DFT results

compound & case & functional & remark & result \\
\hline
surface reaction MoN(PF3)(ads) → MoN(ads) + PF3(ads) on Mo/N-terminated β-Mo2N(001) & - & r2SCAN+rVV10//rev-vdW-DF2 & the same calculation in rev-vdW-DF2 missed its lab check; a ligand is bound by another atom than usual; no saddle was found on the path & E_max(proposed path) − E(adsorbed reactant) 0.59 eV \\
*SiI3 → *SiI2 + *I on the Si/Ti-terminated Ti5Si3(0001) facet & - & rev-vdW-DF2 & this method missed its lab check; the program warned about an electronic state; the barrier may be far too high, as the path may not begin at the reactant's lowest pose; no saddle, as the path falls straight to the products; further bonds break past the saddle & E_max(proposed path) − E(adsorbed reactant) 0.32 eV \\
Al(CH3CH(CH2)CH3)2(EtCp)(a) → Al(CH3CH(CH2)CH3)(EtCp)(a) + CH3CH(CH2)CH3(a) on aluminum-terminated NiAl(100) & - & RPBE//rev-vdW-DF2 & a bond is so stretched that an adsorbate may be little more than its pieces; an adsorbate's ring lies on the surface, and has nearly left its metal; no saddle was found on the path & E_max(proposed path) − E(adsorbed reactant) 0.05 eV \\
the reaction Zr(C2H4)I3* → ZrI3* + C2H4* on Al-terminated D023-ZrAl3(110) & - & RPBE//rev-vdW-DF2 & no saddle was found on the path & E_max(proposed path) − E(adsorbed reactant) 0.46 eV \\
reaction AlH(Cp)* → Al(Cp)* + H* on Al/Cu-terminated θ-CuAl2(101) & - & rev-vdW-DF2 & this method missed its lab check; no saddle, as the path falls straight to the products & E_max(proposed path) − E(adsorbed reactant) 0.20 eV \\
reaction Ru(cymene)(chd)* → Ru(chd)* + cymene* on Ru(10-15) precovered with 11.8 H per nm² & 1.69 nm² cell, chd: 1,3-cyclohexadiene, cymene: p-cymene & RPBE//rev-vdW-DF2 & an adsorbate's ring lies on the surface, and has nearly left its metal; an adsorbed state may be short-lived; it may split as it lands; the barrier may be far too high, as the path may not begin at the reactant's lowest pose; the barrier may be far too high, as the top wasn't joined to the reactant; no saddle, as the path falls straight to the products; the reactant is unbound in this method, so this means little & E_max(proposed path) − E(adsorbed reactant) 0.13 eV \\
N2O* → NO* + N* on Mo(110) already carrying 10.7 × 10¹⁴ O adatoms/cm² & 1.12 nm² surface supercell & r2SCAN+rVV10//rev-vdW-DF2 & the same calculation in rev-vdW-DF2 missed its lab check on clean surfaces' barriers; the layer rearranges into a higher form than its reference, and a lower one may exist; an adsorbed state may be short-lived; it may split as it lands; the layer has a lower arrangement that the search missed; the barrier may be far too high, as the path may not begin at the reactant's lowest pose; the barrier may be far too high, as the top wasn't joined to the reactant; no saddle, as the path falls straight to the products & E_max(proposed path) − E(adsorbed reactant) 0.82 eV \\
BHF2* → BF2* + H* on Rh(100) & - & rev-vdW-DF2 & this method missed its lab check; no saddle was found on the path & E_max(proposed path) − E(adsorbed reactant) 0.00 eV; apparent activation energy along the proposed path, relative to the reactant in the gas phase -0.10 eV \\
reaction Zr(N(CH3)2)3(Cp)* → Zr(CH3NCH2)(N(CH3)2)2(Cp)* + H* on Si-terminated ZrSi2(021) (axes c < a < b) & - & r2SCAN+rVV10//rev-vdW-DF2 & the same calculation in rev-vdW-DF2 missed its lab check; no saddle was found on the path & E_max(proposed path) − E(adsorbed reactant) 0.88 eV; apparent activation energy along the proposed path, relative to the reactant in the gas phase -0.63 eV \\
reaction Al(C2H5)2(dmap)* → Al(C2H5)2* + dmap* on Al/Cu-terminated η2-CuAl(001) (axes b < c < a) & dmap: 1-dimethylamino-2-propoxide & RPBE//rev-vdW-DF2 & no saddle was found on the path & E_max(proposed path) − E(adsorbed reactant) 0.71 eV; apparent activation energy along the proposed path, relative to the reactant in the gas phase 0.42 eV \\
loss of N(CH3)2 from adsorbed Zn(N(CH3)2)(C2H5), giving Zn(C2H5)* + N(CH3)2* on W(110) & - & r2SCAN+rVV10//rev-vdW-DF2 & the same calculation in rev-vdW-DF2 missed its lab check; no saddle, as the path falls straight to the products & E_max(proposed path) − E(adsorbed reactant) 0.07 eV \\
splitting of surface-bound MoBr into surface-bound Mo and Br atoms on (10-11)-oriented, Si-terminated hexagonal MoSi2 & - & optB88-vdW//rev-vdW-DF2 & the same calculation in rev-vdW-DF2 missed its lab check; no saddle, and the path may rise further & E_max(proposed path) − E(adsorbed reactant) 0.72 eV \\
reaction AlCpI2* → AlCpI* + I* on Al/Ir-terminated IrAl(110) & - & RPBE//rev-vdW-DF2 & an adsorbate's ring lies on the surface, and has nearly left its metal; no saddle was found on the path & E_max(proposed path) − E(adsorbed reactant) 0.47 eV \\
the reaction Hf(HF)(NH)F2* → Hf(NH)F2* + HF* on Hf/N-terminated HfN(100) & - & rev-vdW-DF2 & this method missed its lab check; freeing the products takes more than this barrier; no saddle, as the path falls straight to the products; a reactant or product has no intact minimum; the top lies below the separated reactants or products & E_max(proposed path) − E(adsorbed reactant) -0.10 eV \\
the reaction RuF5* → RuF4* + F* on Ru/Si-terminated CsCl-type RuSi(110) precovered with 14.4 Si per nm² & 0.97 nm² cell & optB88-vdW//rev-vdW-DF2 & the same calculation in rev-vdW-DF2 missed its lab check on clean surfaces' barriers; an adsorbed state may be short-lived; it may split as it lands; no saddle was found on the path; further bonds break past the saddle & E_max(proposed path) − E(adsorbed reactant) 0.00 eV \\
reaction Ir(C2H4)2(Cp)* → Ir(cyclo[CCHCHCHCH])(C2H4)2* + H* on Ir(111) & - & optB88-vdW//rev-vdW-DF2 & the same calculation in rev-vdW-DF2 missed its lab check; the barrier may be too low, as DFT didn't follow the whole path; no saddle, as the path falls straight to the products & E_max(proposed path) − E(adsorbed reactant) 0.18 eV \\
reaction Al(iPr-amd)(C2H5)2* → Al(C2H5)2* + iPr-amd* on Al-terminated Ni2Al3(10-11) & iPr-amd: N,N'-diisopropylacetamidinate & r2SCAN+rVV10//rev-vdW-DF2 & the same calculation in rev-vdW-DF2 missed its lab check; no saddle was found on the path & E_max(proposed path) − E(adsorbed reactant) 0.79 eV; apparent activation energy along the proposed path, relative to the reactant in the gas phase -1.12 eV \\
dissociation of adsorbed RhCl(CO)2 into adsorbed Rh(CO)2 and Cl on CH3-precovered Al/Rh-terminated RhAl(110) (5.9 CH3/nm²) & 1.01 nm² surface supercell & rev-vdW-DF2 & this method missed its lab check on clean surfaces' barriers; it may split as it lands; no saddle, as the path falls straight to the products; the top lies below the separated reactants or products & E_max(proposed path) − E(adsorbed reactant) -0.09 eV \\
reaction Ru(C6H6)(chd)* → Ru(C6H6)* + chd* on Al-terminated RuAl(100) precovered with 1.9 CH3CH(CH2)CH3 per nm² & 1.61 nm² cell, chd: 1,3-cyclohexadiene & optB88-vdW//rev-vdW-DF2 & the same calculation in rev-vdW-DF2 missed its lab check on clean surfaces' barriers; no saddle, and the path may rise further & E_max(proposed path) − E(adsorbed reactant) 2.81 eV; apparent activation energy along the proposed path, relative to the reactant in the gas phase 1.83 eV \\
decomposition of Al(CH3)3* to Al(CH3)2* + CH3* on CO-covered Al/Co-terminated CoAl(110) at 6.6 CO/nm² & 0.91 nm² surface supercell & RPBE//rev-vdW-DF2 & an adsorbed state may be short-lived; the layer rearranges into a higher form than its reference, and a lower one may exist; no saddle, as the path falls straight to the products; DFT didn't follow the whole path; the reactant is unbound in this method, so this means little & E_max(proposed path) − E(adsorbed reactant) 0.61 eV \\
SiH2I2(a) → SiHI2(a) + H(a) on Si-terminated NbSi2(10-12) predosed to a coverage of 6.5 Br atoms/nm² & 1.53 nm² surface supercell & optB88-vdW//rev-vdW-DF2 & the same calculation in rev-vdW-DF2 missed its lab check on clean surfaces' barriers; the surface itself rearranges; the layer rearranges into a higher form than its reference, and a lower one may exist; the barrier may be far too high, as the top wasn't joined to the reactant; no saddle, as the path falls straight to the products & E_max(proposed path) − E(adsorbed reactant) 1.37 eV; maximum energy along the proposed path relative to the separately adsorbed products 1.04 eV; apparent activation energy along the proposed path, relative to the reactant in the gas phase 0.76 eV \\
splitting of surface-bound SiClOCH(CH3)2 into surface-bound SiOCH(CH3)2 and one chlorine adatom on the silicon/titanium-terminated (131) face of C54 TiSi2 (a-axis shortest, c-axis longest) & - & r2SCAN+rVV10//rev-vdW-DF2 & the same calculation in rev-vdW-DF2 missed its lab check; no saddle, and the path may rise further & E_max(proposed path) − E(adsorbed reactant) 0.06 eV \\